Relaxed structures from a DFT study of randomly placed Cu atoms on Ta sites in Ta2N (P-3m1); 12.1 per 100 lattice sites, or 18% of the Ta sites

They can include metastable forms, forms that only their symmetry keeps from distorting, and reference structures, such as a clean host or a free molecule. Many lattices were held, and may come from another functional. Learned potentials proposed many of the starting structures, and made any amorphous part.

A periodic cell (24 Cu, 66 N and 108 Ta atoms), relaxed in PBEsol with the lattice free:
198
Lattice="6.1166 -5.2154 9.7531 9.1133 10.5147 0.0834 -7.5305 7.9083 9.7272" pbc="T T T"
Ta -0.045 1.747 1.267
Ta 4.512 4.404 1.255
Ta 6.031 6.968 1.304
Ta 7.563 9.617 1.343
Cu 1.523 0.784 3.22
Cu 9.035 8.733 3.346
Cu 6.028 8.759 3.359
Ta 3.005 3.401 3.598
Ta 6.091 3.553 3.634
Ta 4.57 6.137 3.621
Ta 4.518 0.85 3.653
Ta 0.01 3.496 3.677
Ta 1.528 6.097 3.657
Ta 7.591 6.323 3.652
Ta 3.087 8.646 3.681
Ta 4.573 11.319 3.69
Ta 7.68 11.236 3.809
N 3.052 5.212 4.787
N 1.534 7.915 4.829
N 3.046 10.453 4.791
N 4.64 13.085 4.805
N 3.035 0.015 4.878
N -1.544 2.593 4.876
N 4.57 2.641 4.871
N 0.038 5.248 4.921
N 6.093 5.374 4.893
N 9.099 5.38 4.911
N 4.513 7.912 4.865
N 6.053 10.607 4.937
N 1.502 2.667 4.97
N 10.681 7.953 5.012
N 7.577 7.897 5.053
N 9.108 10.505 5.054
Ta 1.584 9.689 6.027
Ta 1.53 -0.807 6.087
Ta 0.004 1.737 6.139
Ta 3.062 1.723 6.111
Ta 6.09 1.749 6.095
Ta -1.489 4.404 6.108
Ta 1.618 4.461 6.142
Ta 4.54 4.454 6.081
Ta 7.589 4.486 6.093
Ta 0.061 7.073 6.071
Ta 9.068 7.127 6.119
Ta 5.929 7.22 6.082
Ta 6.006 12.288 6.145
Ta 12.274 7.043 6.19
Cu 4.727 9.704 6.424
Cu 3.046 7.175 6.505
Cu 7.674 9.671 6.478
Cu 2.961 12.395 6.516
Cu 4.506 -0.808 6.587
Cu 4.726 14.99 6.561
Cu 10.657 4.276 6.698
Cu 8.929 3.497 8.238
Cu 10.577 6.235 8.17
Cu 4.572 11.427 8.198
Ta 4.636 6.121 8.425
Ta 6.111 -1.781 8.486
Ta 1.564 0.866 8.47
Ta 4.584 0.949 8.526
Ta 7.579 0.946 8.504
Ta -2.97 3.46 8.518
Ta 0.074 3.534 8.533
Ta 6.141 3.511 8.526
Ta 3.049 3.568 8.479
Ta 1.566 6.109 8.491
Ta -4.488 6.16 8.517
Ta -1.505 6.164 8.455
Ta -3.014 8.776 8.508
Ta 0.096 8.768 8.507
Ta -1.512 11.476 8.503
Ta -0.004 14.066 8.527
Ta 3.013 -1.778 8.553
Ta 7.742 6.045 8.566
Ta 13.646 6.177 8.586
Ta 9.201 8.73 8.605
Ta 3.131 8.85 8.595
Ta 6.16 8.789 8.597
Ta 1.571 11.362 8.552
Ta 7.622 11.411 8.603
Ta 3.135 14.022 8.629
Ta 12.137 3.578 8.699
N 3.146 10.592 9.453
N 6.098 0.014 9.707
N 1.566 2.645 9.714
N 4.596 2.676 9.714
N 7.569 2.689 9.744
N 6.112 5.248 9.723
N 0.043 5.315 9.7
N 9.161 5.274 9.747
N -1.433 7.912 9.733
N 1.601 7.91 9.694
N -2.979 10.537 9.747
N 0.042 10.536 9.708
N 1.555 13.14 9.708
N 4.566 -2.594 9.785
N 7.601 -2.586 9.787
N 3.077 0.035 9.755
N 9.098 0.117 9.793
N -1.488 2.623 9.784
N 10.661 2.644 9.821
N -2.971 5.246 9.766
N 3.099 5.318 9.753
N 15.179 5.273 9.849
N 7.667 7.838 9.812
N -4.512 7.883 9.758
N 4.634 7.893 9.752
N 9.151 10.536 9.829
N -1.476 13.166 9.793
N 4.596 13.158 9.843
N 0.035 15.779 9.804
N 3.097 15.751 9.824
N 12.189 5.28 9.883
N 10.675 7.906 9.902
N 6.144 10.455 9.889
Ta 3.087 1.88 10.92
Ta 9.041 1.943 10.913
Ta 4.556 4.417 10.94
Ta 6.109 6.935 10.944
Ta -6.014 6.967 10.947
Ta 4.609 -0.83 10.979
Ta 7.572 -0.786 11.012
Ta 0.054 1.845 10.99
Ta -1.393 4.415 10.973
Ta 9.194 6.847 10.984
Ta -2.959 7.038 10.986
Ta 0.133 7.018 10.952
Ta 3.087 7.111 10.951
Ta -4.486 9.677 10.954
Ta -1.407 9.654 10.97
Ta 0.146 12.201 10.992
Ta 6.046 12.201 11.001
Ta 1.565 14.797 11.022
Ta 12.156 6.955 11.101
Ta 7.709 9.618 11.08
Ta 10.686 9.661 11.103
Ta 4.613 14.885 11.111
Cu 10.546 4.434 11.285
Cu 2.393 10.148 11.334
Cu 6.285 2.012 11.386
Cu 7.776 4.46 11.42
Cu 1.624 4.389 11.497
Cu 4.804 9.767 11.462
Cu 3.269 12.459 11.504
Cu 4.575 0.992 12.929
Cu 1.593 0.906 12.979
Cu 6.281 8.659 13.005
Ta 0.137 8.877 13.258
Ta 3.109 -1.533 13.418
Ta 0.092 3.454 13.411
Ta 6.033 3.594 13.432
Ta -4.464 6.228 13.402
Ta -1.445 6.177 13.359
Ta 1.56 6.236 13.353
Ta 4.654 6.196 13.379
Ta 7.702 6.323 13.402
Ta 3.212 8.751 13.439
Ta 7.67 11.368 13.439
Ta 6.196 14.036 13.386
Ta 3.139 3.511 13.464
Ta 9.211 8.829 13.511
Ta 4.689 11.435 13.538
Ta 1.627 11.548 13.463
Ta 3.132 14.186 13.499
N 4.636 2.563 14.542
N -2.961 5.283 14.549
N -1.348 8.001 14.504
N -1.428 2.615 14.648
N 0.101 5.286 14.608
N 3.098 5.288 14.561
N 6.196 5.324 14.593
N 1.603 7.954 14.623
N 0.088 10.598 14.607
N 3.115 10.583 14.643
N 3.085 0.025 14.704
N 1.613 2.647 14.674
N 4.648 7.916 14.7
N 7.732 7.931 14.735
N 4.644 13.219 14.676
N 9.149 10.494 14.758
N 6.177 10.584 14.767
Ta 0.112 1.688 15.835
Ta 3.167 1.752 15.814
Ta -1.433 4.443 15.824
Ta 0.03 7.066 15.834
Ta 1.641 9.694 15.84
Ta 1.653 4.432 15.9
Ta 3.107 6.961 15.87
Ta 6.165 7.043 15.85
Ta 7.638 9.618 15.933
Ta 4.592 9.71 15.896
Ta 6.105 12.351 15.991
Cu 4.651 4.436 16.323
Ta 3.059 8.877 18.231
Ta 0.063 3.545 18.262
Ta 1.591 6.223 18.28
Ta 7.687 11.434 18.321

A periodic cell (24 Cu, 66 N and 108 Ta atoms), relaxed in PBEsol with the lattice free:
198
Lattice="10.6088 7.8463 -0.0296 -4.5928 7.8715 9.8022 7.5631 -7.8632 9.7528" pbc="T T T"
Ta 9.158 6.962 1.167
Ta 3.129 1.796 1.271
Cu 4.481 4.308 1.611
Cu 7.607 4.322 1.698
Cu 1.4 0.855 3.295
Ta 3.029 -1.648 3.636
Ta 4.559 0.915 3.591
Ta 4.443 6.073 3.598
Ta 10.589 6.076 3.605
Ta 7.52 6.158 3.586
Ta 9.162 8.721 3.621
Ta 6.092 3.404 3.704
Ta 9.123 3.426 3.68
Ta 0.057 3.483 3.713
Ta 2.933 3.516 3.65
N 12.112 5.226 4.722
N 10.579 2.5 4.784
N 9.1 5.233 4.814
N 4.499 7.829 4.834
N 10.585 7.799 4.815
N 9.103 10.446 4.839
N 4.479 -2.579 4.87
N 3.046 0.026 4.853
N 1.5 2.622 4.94
N 4.503 2.608 4.897
N 7.599 2.587 4.91
N 6.048 5.228 4.866
N 7.611 7.843 4.863
N 5.99 -0.013 4.978
N 9.066 -0.005 4.996
N -0.014 5.203 4.95
N 3.017 5.206 4.958
Ta 2.978 1.725 6.043
Ta 13.451 4.433 6.048
Ta 5.976 6.993 6.025
Ta 7.591 9.605 6.043
Ta 5.984 -3.451 6.089
Ta 6.077 1.732 6.134
Ta 9.127 1.742 6.126
Ta 12.065 1.772 6.088
Ta 7.669 4.37 6.119
Ta 0.032 6.975 6.124
Ta 3.036 6.991 6.122
Ta 9.194 6.981 6.07
Ta 4.41 -0.873 6.191
Ta 7.527 -0.842 6.169
Ta -1.533 4.255 6.183
Ta 1.49 4.349 6.185
Ta 4.581 4.339 6.173
Cu 11.972 6.924 6.493
Cu -0.047 1.736 6.615
Cu 10.604 4.396 6.621
Cu 4.571 9.672 6.673
Cu 7.565 -4.38 8.013
Cu 9.105 -1.831 8.082
Cu -1.546 6.129 8.139
Cu 7.523 6.171 8.066
Cu 1.665 0.882 8.205
Cu 6.214 8.522 8.155
Cu 6.246 13.914 8.219
Ta 13.604 0.749 8.448
Ta 11.908 -1.892 8.517
Ta 6.207 -1.846 8.542
Ta 4.522 0.845 8.52
Ta 10.558 0.846 8.53
Ta 16.669 0.924 8.492
Ta 12.153 3.433 8.505
Ta 2.947 3.473 8.532
Ta 6.036 3.523 8.527
Ta 15.172 3.477 8.496
Ta 9.018 3.563 8.544
Ta 4.622 6.177 8.541
Ta -0.112 8.725 8.509
Ta 2.963 8.689 8.505
Ta 8.92 8.708 8.526
Ta 7.525 11.417 8.532
Ta 2.984 -1.757 8.57
Ta 7.587 0.821 8.558
Ta -0.004 3.575 8.623
Ta 1.433 6.117 8.57
Ta 10.477 6.22 8.612
Ta 4.523 11.444 8.594
N 10.442 -2.632 9.65
N 13.607 -2.617 9.565
N 12.069 5.245 9.609
N 3.053 5.264 9.648
N 4.535 -2.616 9.717
N 12.098 -0.088 9.723
N 15.137 -0.049 9.746
N 1.459 2.539 9.7
N 13.637 2.54 9.668
N 2.969 10.516 9.723
N 4.589 13.156 9.711
N 7.55 -7.771 9.773
N 6.012 -5.262 9.808
N 9.079 -5.247 9.816
N 3.044 -0.039 9.776
N 6.011 -0.044 9.776
N 9.077 0.047 9.844
N 4.493 2.617 9.763
N 7.565 2.641 9.784
N 10.589 2.652 9.762
N 5.973 5.215 9.806
N -0.06 5.26 9.791
N 9.086 5.259 9.841
N 1.457 7.893 9.792
N 4.482 7.862 9.777
N 7.554 7.887 9.832
N 10.451 7.903 9.752
N -1.575 7.958 9.832
N -0.033 10.481 9.767
N 6.023 10.543 9.783
N 9.046 10.488 9.75
N 7.505 -2.663 9.878
N 7.557 13.029 9.866
Ta 4.488 9.614 10.833
Ta 9.099 -3.504 10.911
Ta 13.613 -1.069 10.928
Ta 2.917 1.693 10.948
Ta 12.135 1.732 10.945
Ta 7.511 -6.091 11.037
Ta 5.957 -3.539 11.043
Ta 4.477 -0.955 11.027
Ta 10.597 -0.927 10.966
Ta 7.541 -0.845 11.028
Ta 6.019 1.746 10.997
Ta 15.051 1.708 10.984
Ta 9.088 1.824 11.048
Ta -1.524 4.42 11.033
Ta 4.448 4.364 11.033
Ta 10.747 4.447 10.991
Ta 7.508 4.454 10.969
Ta 2.987 6.892 11.004
Ta -0.098 6.996 10.982
Ta 7.543 9.622 10.962
Ta 10.62 9.57 10.953
Ta 1.487 9.67 10.986
Ta 6.014 12.326 11.008
Ta 9.012 6.999 11.061
Cu -3.055 6.864 11.326
Cu 13.589 4.371 11.426
Cu 6.111 6.961 11.364
Cu 12.093 7.034 11.408
Cu 1.395 4.41 11.511
Cu 9.076 -1.814 12.92
Cu 3.068 8.774 12.897
Cu 5.925 8.871 12.935
Ta 6.127 -1.791 13.418
Ta 7.578 0.83 13.429
Ta 10.538 0.813 13.397
Ta 1.458 0.906 13.423
Ta 4.543 0.895 13.369
Ta 13.596 0.869 13.392
Ta 12.061 3.387 13.368
Ta 2.992 3.52 13.427
Ta 6.013 3.534 13.382
Ta 9.021 3.523 13.379
Ta 15.138 3.489 13.376
Ta 10.606 6.101 13.419
Ta 13.624 6.114 13.427
Ta 4.454 6.299 13.447
Ta 8.961 8.739 13.364
Ta 7.441 11.292 13.386
Ta -0.111 3.516 13.49
Ta 7.528 6.177 13.458
Ta 1.469 6.256 13.465
N 2.999 0.004 14.621
N 4.496 2.617 14.648
N 7.534 2.613 14.638
N 10.549 2.606 14.596
N 13.579 2.585 14.633
N 12.105 5.182 14.582
N 5.99 5.287 14.637
N 9.074 5.262 14.635
N 10.549 7.908 14.571
N 4.537 -2.639 14.667
N 6.02 -0.025 14.653
N 9.077 0.019 14.705
N 1.469 2.627 14.677
N 2.978 5.298 14.664
N 7.592 7.86 14.732
N 8.993 10.502 14.67
Ta 4.5 4.384 15.809
Ta 10.644 4.361 15.849
Ta 4.467 -0.884 15.852
Ta 2.967 1.664 15.907
Ta 6.035 1.719 15.908
Ta 9.131 1.809 15.902
Ta 13.568 4.306 15.858
Ta 7.564 4.404 15.864
Ta 6.083 7.035 15.916
Ta 9.204 6.998 15.897
Ta 10.562 9.599 15.878
Cu 12.126 6.973 16.402
Cu 6.086 3.481 17.888
Ta 8.978 3.484 18.283
Ta 10.592 6.058 18.32
Ta 4.473 1.001 18.43

A periodic cell (24 Cu, 66 N and 108 Ta atoms), relaxed in PBEsol with the lattice free:
198
Lattice="-6.0385 5.3054 9.7989 -10.5537 -7.8382 -4.9556 3.096 -10.4743 9.773" pbc="T T T"
Cu -9.026 -7.03 -1.861
Ta -10.512 -9.498 -1.4
Ta -11.969 -7.022 -1.396
Ta -7.588 -4.385 -1.301
Ta -4.543 -4.414 -1.321
N -9.022 -10.427 -0.132
N -11.996 -5.221 -0.146
N -6.05 -5.241 -0.064
N -10.49 -7.82 -0.042
N -7.504 -7.842 0.008
N -9.026 -5.201 0.023
N -4.524 -2.662 -0.046
Ta -9.019 -8.767 1.177
Ta -10.539 -6.069 1.181
Ta -7.502 -6.099 1.199
Ta -5.986 -3.562 1.164
Ta -3.031 -3.604 1.172
Ta -1.53 -0.871 1.159
Ta -5.996 -8.679 1.294
Ta -9.076 -3.462 1.316
Cu -7.383 -11.275 1.664
Cu -4.326 -6.072 1.702
Cu -12.026 -3.332 1.667
Cu -4.399 -0.733 1.673
Cu -6.095 -1.772 3.108
Ta -9.064 -12.26 3.482
Ta -12.099 -6.921 3.525
Ta -7.487 -14.872 3.597
Ta -10.502 -9.559 3.611
Ta -7.49 -9.568 3.646
Ta -9.02 -6.974 3.624
Ta -5.97 -6.957 3.627
Ta -13.581 -4.295 3.568
Ta -10.503 -4.337 3.629
Ta -1.469 -4.342 3.6
Ta -4.546 -4.233 3.602
Ta -3.014 -1.749 3.631
Ta -4.389 -9.647 3.671
Ta -2.905 -7.035 3.727
Ta -7.5 -4.309 3.66
Ta -8.986 -1.692 3.661
Ta -4.541 0.918 3.662
Ta -5.827 -12.319 3.777
N -6.038 -15.721 4.758
N -7.572 -13.111 4.777
N -9.056 -10.524 4.8
N -10.63 -7.861 4.807
N -12.098 -5.217 4.837
N -3.03 -5.199 4.778
N 0.121 -5.2 4.754
N -1.455 -2.599 4.837
N -13.6 -2.499 4.82
N -2.959 0.044 4.844
N -4.413 -13.081 4.928
N -6.006 -10.522 4.905
N -4.483 -7.875 4.904
N -1.426 -7.864 4.863
N -7.52 -7.849 4.868
N -9.06 -5.247 4.912
N -5.997 -5.223 4.913
N -10.589 -2.552 4.87
N -7.546 -2.608 4.939
N -4.491 -2.599 4.922
N -6.026 0.049 4.867
N -9.031 0.056 4.917
N -3.017 -10.439 5.044
Ta -7.629 -11.43 6.002
Ta 0.067 -8.689 6.047
Ta -10.603 -6.2 6.043
Ta 1.613 -6.039 6.041
Ta -15.133 -3.481 5.979
Ta 0.102 -3.538 6.041
Ta -13.744 -0.658 6.004
Ta -2.935 1.846 6.043
Ta -1.447 -11.279 6.139
Ta -6.035 -8.739 6.112
Ta -7.535 -6.146 6.121
Ta -4.411 -6.074 6.118
Ta -12.133 -3.462 6.086
Ta -9.099 -3.465 6.142
Ta -6.006 -3.463 6.135
Ta -2.919 -3.54 6.105
Ta -7.448 -0.852 6.118
Ta -1.497 -0.879 6.119
Ta -10.525 -0.811 6.129
Ta -4.496 -0.833 6.067
Ta -6.006 1.846 6.058
Ta -4.496 -11.373 6.194
Ta -2.899 -8.642 6.163
Cu -7.479 -16.266 6.415
Cu -8.788 -14.021 6.394
Cu -5.834 -13.842 6.437
Cu -10.469 -11.004 6.421
Cu -11.775 -8.786 6.451
Cu -1.473 -6.136 6.493
Cu -13.572 -5.86 6.46
Cu -8.93 -8.657 6.594
Cu -9.076 -12.231 8.068
Cu -12.103 -6.959 8.117
Ta -11.986 -12.192 8.347
Ta -10.424 -14.776 8.391
Ta 1.582 -9.656 8.395
Ta -13.555 -9.463 8.357
Ta 0.036 -7.036 8.425
Ta -14.977 -6.848 8.391
Ta -1.442 -4.325 8.423
Ta -3.011 -1.717 8.431
Ta -4.522 0.968 8.4
Ta -6.12 3.505 8.42
Ta -2.952 -12.21 8.543
Ta 0.026 -12.246 8.496
Ta -4.496 -9.579 8.512
Ta -1.46 -9.605 8.541
Ta -9.078 -6.869 8.544
Ta -6.018 -6.935 8.542
Ta -10.596 -4.364 8.488
Ta -4.484 -4.353 8.541
Ta -7.569 -4.316 8.497
Ta -12.096 -1.669 8.514
Ta -9.046 -1.682 8.531
Ta -6.019 -1.694 8.527
Ta -7.52 0.908 8.494
Ta -7.378 -14.736 8.599
Ta -6.024 -12.146 8.557
Ta -7.5 -9.601 8.575
Ta -3.002 -6.949 8.567
Ta -13.508 -4.216 8.561
Ta -10.453 -9.487 8.692
N -10.483 -13.031 9.47
N -12.024 -10.396 9.519
N -13.537 -7.798 9.537
N 1.547 -7.871 9.639
N 0.056 -5.278 9.613
N -1.498 -2.586 9.635
N -3.024 0.021 9.586
N 0.079 -10.472 9.719
N -2.926 -5.184 9.749
N -10.572 -2.566 9.702
N -5.97 0.048 9.704
N -9.055 0.06 9.693
N -4.571 2.678 9.682
N -7.507 -13.097 9.808
N -4.465 -13.083 9.77
N -6.008 -10.429 9.836
N -2.945 -10.446 9.779
N -7.552 -7.821 9.783
N -4.462 -7.819 9.775
N -1.411 -7.819 9.783
N -6.022 -5.16 9.759
N -12.091 -5.125 9.801
N -9.081 -5.147 9.836
N -7.514 -2.551 9.767
N -4.459 -2.549 9.762
N -7.565 2.644 9.766
N -9.067 -10.381 9.882
N -10.531 -7.843 9.877
Ta -11.844 -13.82 10.868
Ta -7.569 -11.385 10.944
Ta -13.329 -11.156 10.864
Ta 0.221 -8.701 10.931
Ta -1.32 -5.986 10.933
Ta -2.822 -3.419 10.915
Ta -4.365 -0.69 10.938
Ta -4.473 -11.288 10.983
Ta -2.918 -8.681 10.999
Ta -5.939 -8.6 11.013
Ta -7.472 -6.066 11
Ta -10.646 -6.044 10.973
Ta -5.957 -3.378 10.964
Ta -9.093 -3.34 10.99
Ta -6 1.728 10.976
Ta -9.07 -8.665 11.13
Cu -10.327 -11.531 11.321
Cu -12.308 -8.298 11.332
Cu -4.594 -6.016 11.526
Cu -7.571 -0.826 11.469
Cu -10.835 -9.676 12.882
Cu -7.487 -4.202 12.923
Cu -7.283 -9.704 12.977
Cu -9.015 -6.726 13.071
Ta -12.053 -12.166 13.311
Ta -4.463 -9.588 13.394
Ta -2.945 -6.934 13.39
Ta -4.542 -4.285 13.45
Ta -6.003 -1.686 13.414
Ta -8.951 -11.986 13.499
Ta -6.183 -6.977 13.453
N -4.506 -7.789 14.603
N -1.386 -7.756 14.599
N -2.906 -5.132 14.633
N -4.434 -2.519 14.647
N -6.017 -5.188 14.659
N -8.978 -10.369 14.761
N -7.51 -7.771 14.78
Ta -4.403 -6.018 15.843
Ta -5.941 -8.686 15.917
Ta -9.012 -8.624 15.879
N -2.963 -5.228 19.476
